Relaxed structures from a DFT study of these cases:
- W(CO)6 adsorbed on a full inhibitor layer of aniline (bound by aniline → C6H6N* + ½ H2; 4.5 per nm²) on bare TiN(100)
- the reaction W(CO)6 → W(CO)5* + CO* at a full inhibitor layer of aniline (bound by aniline → C6H6N* + ½ H2; 4.5 per nm²) on bare TiN(100)
- the reaction [C6H6N]* + W(CO)6 → [C6H6N]W(CO)5* + CO at a full inhibitor layer of aniline (bound by aniline → C6H6N* + ½ H2; 4.5 per nm²) on bare TiN(100)
- W(CO)6 adsorbed on a full inhibitor layer of aniline (bound by aniline → C6H6N* + ½ H2; 4.5 per nm²), less one molecule per cell, on bare TiN(100)
- the reaction [C6H6N]* + W(CO)6 → [C6H6N]W(CO)5* + CO at a full inhibitor layer of aniline (bound by aniline → C6H6N* + ½ H2; 4.5 per nm²), less one molecule per cell, on bare TiN(100)
- the reaction W(CO)6 → W(CO)5* + CO* at a full inhibitor layer of aniline (bound by aniline → C6H6N* + ½ H2; 4.5 per nm²), less one molecule per cell, on bare TiN(100)

They can include metastable forms and reference structures, such as a clean host or a free molecule. Learned potentials proposed many of the starting structures, and made any amorphous part.

A slab (C48H42N87O6Ti80W), relaxed in r2SCAN+rVV10 with the first 80 atoms held:
264
Lattice="13.3585 0 0 0 13.3585 0 0 0 32.5" pbc="T T F"
N 0 0 6
N 6.679 0 6
Ti 4.676 0.668 6
Ti 11.355 0.668 6
N 2.672 1.336 6
N 9.351 1.336 6
Ti 0.668 2.004 6
Ti 7.347 2.004 6
N 5.343 2.672 6
N 12.023 2.672 6
Ti 3.34 3.34 6
Ti 10.019 3.34 6
N 1.336 4.008 6
N 8.015 4.008 6
Ti 6.011 4.676 6
Ti 12.691 4.676 6
N 4.008 5.343 6
N 10.687 5.343 6
Ti 2.004 6.011 6
Ti 8.683 6.011 6
N 0 6.679 6
N 6.679 6.679 6
Ti 4.676 7.347 6
Ti 11.355 7.347 6
N 2.672 8.015 6
N 9.351 8.015 6
Ti 0.668 8.683 6
Ti 7.347 8.683 6
N 5.343 9.351 6
N 12.023 9.351 6
Ti 3.34 10.019 6
Ti 10.019 10.019 6
N 1.336 10.687 6
N 8.015 10.687 6
Ti 6.011 11.355 6
Ti 12.691 11.355 6
N 4.008 12.023 6
N 10.687 12.023 6
Ti 2.004 12.691 6
Ti 8.683 12.691 6
Ti 0 0 8.112
Ti 6.679 0 8.112
N 4.676 0.668 8.112
N 11.355 0.668 8.112
Ti 2.672 1.336 8.112
Ti 9.351 1.336 8.112
N 0.668 2.004 8.112
N 7.347 2.004 8.112
Ti 5.343 2.672 8.112
Ti 12.023 2.672 8.112
N 3.34 3.34 8.112
N 10.019 3.34 8.112
Ti 1.336 4.008 8.112
Ti 8.015 4.008 8.112
N 6.011 4.676 8.112
N 12.691 4.676 8.112
Ti 4.008 5.343 8.112
Ti 10.687 5.343 8.112
N 2.004 6.011 8.112
N 8.683 6.011 8.112
Ti 0 6.679 8.112
Ti 6.679 6.679 8.112
N 4.676 7.347 8.112
N 11.355 7.347 8.112
Ti 2.672 8.015 8.112
Ti 9.351 8.015 8.112
N 0.668 8.683 8.112
N 7.347 8.683 8.112
Ti 5.343 9.351 8.112
Ti 12.023 9.351 8.112
N 3.34 10.019 8.112
N 10.019 10.019 8.112
Ti 1.336 10.687 8.112
Ti 8.015 10.687 8.112
N 6.011 11.355 8.112
N 12.691 11.355 8.112
Ti 4.008 12.023 8.112
Ti 10.687 12.023 8.112
N 2.004 12.691 8.112
N 8.683 12.691 8.112
N 13.354 0.005 10.213
Ti 4.692 0.654 10.224
N 2.676 1.33 10.239
N 9.357 1.333 10.248
Ti 0.675 1.998 10.232
Ti 7.355 1.996 10.242
N 5.34 2.676 10.246
N 12.017 2.679 10.248
Ti 9.98 3.349 10.235
Ti 3.313 3.352 10.221
N 1.34 4.007 10.246
Ti 6.056 4.681 10.23
Ti 12.733 4.691 10.222
N 4.012 5.34 10.24
N 10.683 5.342 10.248
Ti 1.973 6.007 10.22
Ti 8.638 6.009 10.231
Ti 4.711 7.326 10.22
Ti 11.373 7.335 10.219
N 2.683 8.011 10.239
N 9.354 8.006 10.241
Ti 0.668 8.676 10.222
Ti 7.35 8.678 10.231
N 5.338 9.36 10.242
N 12.017 9.356 10.241
Ti 3.309 10.037 10.229
Ti 9.984 10.027 10.216
Ti 6.059 11.368 10.224
Ti 12.74 11.363 10.243
N 4.008 12.022 10.245
Ti 1.965 12.69 10.239
Ti 8.648 12.695 10.227
N 6.676 0.006 10.259
Ti 11.372 0.66 10.26
N 8.015 4.003 10.266
N 0 6.685 10.255
N 6.678 6.682 10.261
N 1.338 10.683 10.258
N 8.017 10.683 10.254
N 10.69 12.023 10.252
Ti 5.351 2.654 12.231
Ti 12.034 2.675 12.23
Ti 4.012 5.332 12.244
Ti 10.684 5.351 12.228
Ti 2.675 8.024 12.218
Ti 9.332 8.017 12.246
Ti 5.356 9.36 12.227
Ti 12.033 9.352 12.23
Ti 3.986 12.033 12.236
Ti 10.686 12.013 12.232
N 4.649 0.667 12.325
Ti 9.361 1.341 12.291
Ti 2.653 1.35 12.258
N 0.682 2.028 12.29
N 7.335 2.001 12.328
N 3.36 3.34 12.324
N 6 4.666 12.348
N 12.689 4.689 12.335
N 2.025 6.018 12.318
N 11.334 7.346 12.329
N 4.659 7.362 12.31
N 0.678 8.677 12.308
N 7.346 8.684 12.321
N 10.038 10.014 12.318
N 12.672 11.328 12.337
N 2.025 12.696 12.328
N 8.699 12.679 12.316
Ti 13.338 0.011 12.36
N 11.323 0.678 12.351
N 10.041 3.352 12.362
N 8.687 6.024 12.352
N 3.349 10.019 12.365
N 6.006 11.359 12.352
Ti 1.357 3.995 12.494
Ti 13.35 6.68 12.5
Ti 1.355 10.667 12.519
Ti 8.054 10.678 12.535
Ti 6.65 13.33 12.526
Ti 8.003 4.009 12.558
Ti 6.63 6.693 12.559
H 3.176 1.871 14.233
H 3.78 6.183 14.234
H 9.851 8.513 14.299
C 13.071 0.279 14.414
N 6.655 0.135 14.481
N 1.325 3.822 14.466
N 8.132 3.937 14.528
H 11.889 4.702 14.509
N 6.448 6.743 14.51
N 0.021 6.913 14.48
N 8.107 10.573 14.495
N 1.214 10.712 14.485
O 9.445 1.146 14.621
H 5.527 3.267 14.643
H 7.183 0.974 14.707
H 3.124 8.824 14.694
H 0.528 11.425 14.717
H 4.901 11.451 14.74
H 9.074 4.204 14.807
H 0.581 7.714 14.763
H 0.785 4.562 14.906
H 7.323 7.04 14.943
H 7.61 11.358 14.911
C 2.461 1.754 15.051
C 4.224 5.975 15.204
C 9.25 8.538 15.208
C 1.616 2.84 15.368
O 11.488 10.39 15.4
O 12.723 0.478 15.51
C 9.924 0.578 15.516
C 11.999 5.182 15.477
C 5.555 6.351 15.476
C 8.415 9.646 15.457
C 6.059 3.211 15.591
C 7.413 3.591 15.648
C 12.791 6.346 15.576
C 2.641 9.107 15.628
C 1.662 10.115 15.63
C 6.185 12.94 15.648
C 5.25 11.891 15.673
H 3.318 13.249 15.659
C 2.654 0.699 15.934
H 2.34 5.346 15.967
H 10.23 6.804 15.984
C 11.297 11.365 15.975
C 3.366 5.565 16.216
C 9.566 7.627 16.208
H 10.926 3.65 16.493
C 11.465 4.583 16.608
H 4.314 2.606 16.659
C 1.091 2.866 16.68
C 5.359 2.876 16.736
C 5.951 6.316 16.831
H 3.921 7.871 16.795
C 3.099 8.565 16.819
C 7.93 9.793 16.773
C 6.65 0.066 16.886
H 7.385 0.863 16.888
C 8.014 3.616 16.924
C 12.987 6.888 16.865
C 1.161 10.521 16.885
H 4.027 10.628 16.872
H 0.436 11.325 16.901
C 4.762 11.413 16.878
H 0.5 3.722 16.988
H 9.038 3.954 17.009
H 0.237 7.78 16.97
H 7.303 10.645 17.004
W 11.07 13.143 16.966
H 6.963 6.613 17.076
C 2.06 0.706 17.187
C 3.79 5.501 17.532
C 9.075 7.794 17.497
C 1.311 1.824 17.562
C 5.093 5.897 17.829
C 8.264 8.894 17.768
C 11.651 5.138 17.868
H 2.226 13.243 17.872
C 5.973 2.906 17.984
C 12.418 6.298 17.978
C 2.569 8.953 18.043
C 10.82 1.455 18.095
C 7.306 3.28 18.068
C 1.592 9.944 18.066
C 5.2 11.932 18.09
C 9.684 12.383 18.124
C 6.159 12.936 18.083
H 3.111 5.175 18.311
H 9.335 7.084 18.272
C 12.431 12.652 18.417
H 0.891 1.884 18.561
H 11.229 4.669 18.746
O 10.608 2.299 18.844
H 7.883 9.058 18.77
H 5.41 2.644 18.871
H 5.451 5.87 18.852
O 8.938 11.941 18.88
H 7.807 3.322 19.029
H 12.581 6.748 18.952
H 2.939 8.511 18.96
H 1.177 10.286 19.007
H 4.801 11.546 19.021
H 6.531 13.348 19.013
O 13.133 12.451 19.298

A slab (C48H42N87O6Ti80W), relaxed in r2SCAN+rVV10 with the first 80 atoms held:
264
Lattice="13.3585 0 0 0 13.3585 0 0 0 32.5" pbc="T T F"
N 0 0 6
N 6.679 0 6
Ti 4.676 0.668 6
Ti 11.355 0.668 6
N 2.672 1.336 6
N 9.351 1.336 6
Ti 0.668 2.004 6
Ti 7.347 2.004 6
N 5.343 2.672 6
N 12.023 2.672 6
Ti 3.34 3.34 6
Ti 10.019 3.34 6
N 1.336 4.008 6
N 8.015 4.008 6
Ti 6.011 4.676 6
Ti 12.691 4.676 6
N 4.008 5.343 6
N 10.687 5.343 6
Ti 2.004 6.011 6
Ti 8.683 6.011 6
N 0 6.679 6
N 6.679 6.679 6
Ti 4.676 7.347 6
Ti 11.355 7.347 6
N 2.672 8.015 6
N 9.351 8.015 6
Ti 0.668 8.683 6
Ti 7.347 8.683 6
N 5.343 9.351 6
N 12.023 9.351 6
Ti 3.34 10.019 6
Ti 10.019 10.019 6
N 1.336 10.687 6
N 8.015 10.687 6
Ti 6.011 11.355 6
Ti 12.691 11.355 6
N 4.008 12.023 6
N 10.687 12.023 6
Ti 2.004 12.691 6
Ti 8.683 12.691 6
Ti 0 0 8.112
Ti 6.679 0 8.112
N 4.676 0.668 8.112
N 11.355 0.668 8.112
Ti 2.672 1.336 8.112
Ti 9.351 1.336 8.112
N 0.668 2.004 8.112
N 7.347 2.004 8.112
Ti 5.343 2.672 8.112
Ti 12.023 2.672 8.112
N 3.34 3.34 8.112
N 10.019 3.34 8.112
Ti 1.336 4.008 8.112
Ti 8.015 4.008 8.112
N 6.011 4.676 8.112
N 12.691 4.676 8.112
Ti 4.008 5.343 8.112
Ti 10.687 5.343 8.112
N 2.004 6.011 8.112
N 8.683 6.011 8.112
Ti 0 6.679 8.112
Ti 6.679 6.679 8.112
N 4.676 7.347 8.112
N 11.355 7.347 8.112
Ti 2.672 8.015 8.112
Ti 9.351 8.015 8.112
N 0.668 8.683 8.112
N 7.347 8.683 8.112
Ti 5.343 9.351 8.112
Ti 12.023 9.351 8.112
N 3.34 10.019 8.112
N 10.019 10.019 8.112
Ti 1.336 10.687 8.112
Ti 8.015 10.687 8.112
N 6.011 11.355 8.112
N 12.691 11.355 8.112
Ti 4.008 12.023 8.112
Ti 10.687 12.023 8.112
N 2.004 12.691 8.112
N 8.683 12.691 8.112
N 13.357 0.004 10.247
Ti 4.698 0.664 10.233
Ti 11.358 0.665 10.238
N 2.681 1.335 10.235
N 9.348 1.334 10.235
Ti 0.674 2.022 10.213
Ti 7.341 2.014 10.248
N 12.016 2.677 10.247
Ti 9.993 3.354 10.224
Ti 12.718 4.68 10.234
N 10.684 5.342 10.243
Ti 1.97 6.003 10.238
Ti 8.639 5.998 10.225
Ti 4.708 7.32 10.218
Ti 11.389 7.324 10.219
N 2.681 8.007 10.239
N 9.361 8.008 10.233
Ti 0.668 8.671 10.214
Ti 7.349 8.683 10.215
N 5.335 9.359 10.236
N 12.014 9.351 10.235
Ti 3.303 10.035 10.236
Ti 9.987 10.04 10.217
N 8.018 10.687 10.247
Ti 12.732 11.346 10.223
Ti 6.051 11.369 10.226
N 10.689 12.026 10.245
Ti 1.987 12.676 10.226
Ti 8.642 12.689 10.217
N 6.675 0.011 10.259
N 5.342 2.682 10.255
Ti 3.343 3.362 10.251
N 1.344 4.007 10.264
N 8.015 4.002 10.265
Ti 6.043 4.688 10.251
N 4.01 5.347 10.252
N 0.002 6.674 10.251
N 6.681 6.683 10.272
N 1.335 10.678 10.258
N 4.011 12.023 10.25
Ti 2.658 1.345 12.227
Ti 9.34 1.341 12.234
Ti 12.026 2.652 12.247
Ti 10.698 5.331 12.242
Ti 2.657 8.019 12.226
Ti 9.356 8.015 12.204
Ti 12.03 9.348 12.221
Ti 5.348 9.352 12.209
Ti 10.695 12.037 12.231
N 4.645 0.661 12.325
N 0.663 2.01 12.261
N 7.353 2.006 12.335
Ti 5.347 2.667 12.303
N 10.037 3.332 12.327
Ti 4.012 5.372 12.289
N 8.698 6.019 12.333
N 4.669 7.375 12.295
N 11.344 7.356 12.326
N 0.668 8.65 12.266
N 7.364 8.698 12.265
N 10.03 10.02 12.331
N 6.012 11.342 12.33
N 12.671 11.359 12.345
Ti 3.974 12.027 12.261
N 2.004 12.686 12.343
N 8.696 12.707 12.314
Ti 0.013 13.354 12.274
N 11.355 0.669 12.386
N 3.345 3.341 12.359
Ti 1.36 3.995 12.419
N 6.02 4.713 12.382
N 12.676 4.659 12.356
N 2.004 6.015 12.356
N 3.339 10.013 12.38
Ti 8.045 4.017 12.538
Ti 13.331 6.669 12.518
Ti 1.323 10.651 12.498
Ti 8.063 10.674 12.526
Ti 6.647 13.33 12.493
Ti 6.674 6.687 12.6
H 9.542 1.721 14.315
H 10.606 6.281 14.342
H 7.22 8.127 14.293
N 0.933 10.399 14.448
N 6.518 0.032 14.466
H 2.241 1.217 14.535
N 8.134 4.008 14.529
O 3.992 5.888 14.527
N 13.294 6.696 14.491
N 6.793 7.227 14.517
H 3.011 8.672 14.538
N 8.111 10.749 14.482
H 4.737 11.366 14.461
O 5.242 2.608 14.55
H 10.188 9.035 14.624
N 1.278 3.679 14.681
H 0.091 10.91 14.697
H 7.447 11.494 14.715
H 7.168 0.739 14.807
C 1.193 1.255 14.842
H 0.687 4.478 14.922
H 7.77 4.88 14.906
H 0.825 7.01 14.878
C 0.581 2.515 15.023
C 4.296 2.801 15.212
H 1.151 12.518 15.176
C 0.594 0.083 15.268
C 9.019 1.867 15.258
C 3.598 5.15 15.341
C 11.053 6.153 15.323
C 4.697 12.022 15.332
C 8.409 3.108 15.521
C 12.423 6.415 15.517
C 2.438 8.765 15.461
C 9.96 9.559 15.546
C 1.354 9.664 15.524
C 5.626 13.073 15.456
C 12.68 2.54 15.627
C 8.888 10.467 15.584
H 12.2 3.496 15.822
C 6.406 7.351 15.846
H 6.475 9.496 15.771
C 12.719 0.131 15.925
H 9.595 13.291 15.957
C 12.124 1.366 16.128
C 9.154 0.886 16.228
H 9.148 5.808 16.213
H 6.141 5.258 16.259
H 3.185 10.852 16.28
H 12.266 12.59 16.33
W 2.938 3.634 16.405
C 10.207 5.924 16.398
C 6.313 8.638 16.413
C 3.855 11.689 16.386
H 3.79 7.505 16.542
C 2.92 8.144 16.608
H 11.536 8.593 16.618
C 5.636 0.422 16.679
H 11.223 1.439 16.713
C 6.133 6.258 16.677
C 10.722 9.305 16.676
H 6.327 1.247 16.793
C 12.89 6.405 16.847
C 0.751 9.854 16.787
C 8.598 11.075 16.824
C 8.098 3.356 16.88
H 13.265 10.53 16.863
H 7.749 11.749 16.886
H 0.569 6.657 17.022
H 7.694 4.32 17.16
C 2.077 2.005 17.401
C 8.786 1.135 17.541
C 3.896 12.382 17.586
C 4.798 0.075 17.722
C 4.372 3.503 17.744
C 10.691 5.899 17.699
C 2.341 8.384 17.848
C 6.021 8.823 17.75
C 8.299 2.402 17.86
C 2.056 4.751 17.894
C 12.046 6.143 17.911
C 1.244 9.24 17.923
C 10.443 9.938 17.882
C 9.366 10.818 17.946
C 5.856 6.449 18.027
O 1.608 1.209 18.067
H 5.951 9.832 18.142
H 8.899 0.371 18.299
H 3.235 12.103 18.397
O 5.207 3.356 18.531
H 10.019 5.719 18.529
H 4.848 0.639 18.647
C 5.807 7.725 18.576
H 5.684 5.592 18.661
H 2.743 7.915 18.735
H 11.039 9.725 18.761
H 8.041 2.643 18.885
O 1.777 5.31 18.855
H 12.452 6.148 18.917
H 0.77 9.434 18.878
H 9.111 11.296 18.885
O 12.557 2.956 19.047
C 11.528 3.021 19.502
H 5.591 7.856 19.629

A slab (C47H42N87O5Ti80W), relaxed in r2SCAN+rVV10 with the first 80 atoms held:
262
Lattice="13.3585 0 0 0 13.3585 0 0 0 32.5" pbc="T T F"
N 0 0 6
N 6.679 0 6
Ti 4.676 0.668 6
Ti 11.355 0.668 6
N 2.672 1.336 6
N 9.351 1.336 6
Ti 0.668 2.004 6
Ti 7.347 2.004 6
N 5.343 2.672 6
N 12.023 2.672 6
Ti 3.34 3.34 6
Ti 10.019 3.34 6
N 1.336 4.008 6
N 8.015 4.008 6
Ti 6.011 4.676 6
Ti 12.691 4.676 6
N 4.008 5.343 6
N 10.687 5.343 6
Ti 2.004 6.011 6
Ti 8.683 6.011 6
N 0 6.679 6
N 6.679 6.679 6
Ti 4.676 7.347 6
Ti 11.355 7.347 6
N 2.672 8.015 6
N 9.351 8.015 6
Ti 0.668 8.683 6
Ti 7.347 8.683 6
N 5.343 9.351 6
N 12.023 9.351 6
Ti 3.34 10.019 6
Ti 10.019 10.019 6
N 1.336 10.687 6
N 8.015 10.687 6
Ti 6.011 11.355 6
Ti 12.691 11.355 6
N 4.008 12.023 6
N 10.687 12.023 6
Ti 2.004 12.691 6
Ti 8.683 12.691 6
Ti 0 0 8.112
Ti 6.679 0 8.112
N 4.676 0.668 8.112
N 11.355 0.668 8.112
Ti 2.672 1.336 8.112
Ti 9.351 1.336 8.112
N 0.668 2.004 8.112
N 7.347 2.004 8.112
Ti 5.343 2.672 8.112
Ti 12.023 2.672 8.112
N 3.34 3.34 8.112
N 10.019 3.34 8.112
Ti 1.336 4.008 8.112
Ti 8.015 4.008 8.112
N 6.011 4.676 8.112
N 12.691 4.676 8.112
Ti 4.008 5.343 8.112
Ti 10.687 5.343 8.112
N 2.004 6.011 8.112
N 8.683 6.011 8.112
Ti 0 6.679 8.112
Ti 6.679 6.679 8.112
N 4.676 7.347 8.112
N 11.355 7.347 8.112
Ti 2.672 8.015 8.112
Ti 9.351 8.015 8.112
N 0.668 8.683 8.112
N 7.347 8.683 8.112
Ti 5.343 9.351 8.112
Ti 12.023 9.351 8.112
N 3.34 10.019 8.112
N 10.019 10.019 8.112
Ti 1.336 10.687 8.112
Ti 8.015 10.687 8.112
N 6.011 11.355 8.112
N 12.691 11.355 8.112
Ti 4.008 12.023 8.112
Ti 10.687 12.023 8.112
N 2.004 12.691 8.112
N 8.683 12.691 8.112
N 13.357 0.005 10.247
Ti 4.699 0.662 10.231
Ti 11.355 0.665 10.239
N 2.681 1.335 10.236
N 9.348 1.333 10.236
Ti 0.673 2.023 10.214
Ti 7.342 2.012 10.248
N 12.016 2.677 10.246
Ti 9.994 3.353 10.223
Ti 12.719 4.679 10.234
N 10.684 5.342 10.243
Ti 1.969 6.002 10.239
Ti 8.639 5.999 10.225
Ti 4.708 7.32 10.218
Ti 11.389 7.324 10.218
N 2.68 8.007 10.24
N 9.361 8.008 10.232
Ti 0.669 8.671 10.215
Ti 7.349 8.683 10.215
N 5.334 9.358 10.235
N 12.014 9.352 10.234
Ti 3.302 10.036 10.237
Ti 9.986 10.041 10.218
N 8.017 10.687 10.247
Ti 12.732 11.346 10.223
Ti 6.05 11.368 10.226
N 4.011 12.023 10.25
N 10.688 12.026 10.245
Ti 1.988 12.675 10.227
Ti 8.641 12.69 10.218
N 6.675 0.01 10.258
N 5.342 2.682 10.254
Ti 3.342 3.363 10.252
N 1.344 4.007 10.266
N 8.015 4.002 10.264
Ti 6.043 4.688 10.252
N 4.01 5.347 10.252
N 0.002 6.674 10.251
N 6.681 6.683 10.272
N 1.335 10.679 10.259
Ti 2.661 1.345 12.224
Ti 9.337 1.34 12.241
Ti 12.025 2.654 12.244
Ti 10.699 5.333 12.241
Ti 2.658 8.02 12.227
Ti 9.357 8.015 12.203
Ti 12.03 9.347 12.221
Ti 5.347 9.352 12.209
Ti 10.695 12.036 12.231
Ti 0.011 0.001 12.273
N 4.646 0.661 12.324
N 0.665 2.007 12.268
N 7.351 2.004 12.334
Ti 5.35 2.665 12.3
N 10.038 3.334 12.323
Ti 4.01 5.372 12.288
N 8.698 6.019 12.334
N 4.67 7.375 12.292
N 11.344 7.357 12.326
N 0.668 8.651 12.268
N 7.363 8.697 12.265
N 10.031 10.019 12.331
N 6.013 11.341 12.328
N 12.67 11.361 12.344
Ti 3.973 12.027 12.264
N 2.002 12.689 12.349
N 8.695 12.706 12.316
N 11.355 0.669 12.388
N 3.345 3.34 12.358
Ti 1.356 3.987 12.426
N 6.02 4.713 12.381
N 12.676 4.66 12.357
N 2.005 6.014 12.357
N 3.338 10.013 12.381
Ti 8.046 4.018 12.529
Ti 13.333 6.669 12.517
Ti 1.319 10.654 12.499
Ti 8.062 10.672 12.526
Ti 6.647 13.327 12.494
Ti 6.675 6.687 12.602
H 9.664 1.767 14.282
H 10.611 6.267 14.345
H 7.215 8.127 14.293
N 0.914 10.404 14.445
H 4.71 11.37 14.434
N 6.516 0.017 14.468
H 2.132 1.157 14.547
O 5.255 2.599 14.541
N 8.137 3.983 14.517
O 4.007 5.915 14.531
N 13.295 6.701 14.489
N 6.791 7.225 14.519
N 8.114 10.743 14.481
H 2.999 8.69 14.55
H 10.161 8.987 14.63
N 1.258 3.663 14.68
H 0.071 10.915 14.686
H 7.463 11.499 14.714
H 7.174 0.71 14.82
C 1.101 1.241 14.895
H 0.69 4.48 14.915
H 7.744 4.834 14.914
H 0.821 7.027 14.878
C 0.536 2.524 15.063
C 9.077 1.847 15.195
C 4.291 2.787 15.181
C 3.603 5.152 15.317
C 11.067 6.106 15.318
C 4.657 12.035 15.297
H 1.012 12.52 15.306
C 0.486 0.103 15.389
C 5.603 13.068 15.442
C 8.422 3.062 15.485
C 12.433 6.383 15.512
C 2.416 8.774 15.468
C 1.322 9.664 15.52
C 9.928 9.505 15.555
C 8.874 10.436 15.588
C 12.667 2.607 15.726
C 6.403 7.35 15.847
H 6.448 9.496 15.763
H 12.226 3.583 15.911
H 9.686 13.265 15.853
C 12.651 0.212 16.107
C 9.209 0.837 16.138
H 9.177 5.691 16.208
H 3.102 10.896 16.211
C 12.101 1.471 16.296
H 6.158 5.257 16.269
C 3.786 11.718 16.333
W 2.939 3.636 16.37
C 10.234 5.82 16.39
C 6.295 8.638 16.408
H 3.772 7.53 16.561
C 2.895 8.161 16.619
H 11.466 8.494 16.641
H 12.195 12.698 16.563
C 5.602 0.412 16.667
C 6.141 6.258 16.683
C 10.667 9.221 16.694
H 6.303 1.225 16.794
C 8.078 3.262 16.843
C 12.909 6.34 16.838
C 0.699 9.841 16.776
H 13.2 10.501 16.84
C 8.586 11.043 16.827
H 11.231 1.593 16.922
H 7.751 11.736 16.883
H 0.582 6.614 17.014
H 7.643 4.206 17.142
C 8.797 1.036 17.447
C 2.057 2.049 17.418
C 3.815 12.408 17.535
C 4.737 0.08 17.693
C 4.388 3.494 17.691
C 10.73 5.749 17.684
C 6.003 8.826 17.746
C 8.28 2.282 17.796
C 2.123 4.784 17.866
C 12.08 6.015 17.897
C 2.302 8.397 17.853
C 1.19 9.234 17.916
C 10.386 9.851 17.902
C 5.861 6.452 18.032
C 9.33 10.756 17.958
O 1.578 1.301 18.132
H 5.924 9.835 18.134
H 8.909 0.251 18.183
H 3.131 12.142 18.331
O 5.233 3.35 18.467
H 10.069 5.521 18.511
H 4.782 0.64 18.621
C 5.801 7.729 18.576
H 5.696 5.594 18.669
H 2.702 7.935 18.745
H 7.989 2.483 18.821
O 1.887 5.356 18.831
H 10.962 9.614 18.788
H 12.493 5.989 18.9
H 0.702 9.419 18.866
H 9.074 11.233 18.898
H 5.586 7.863 19.629
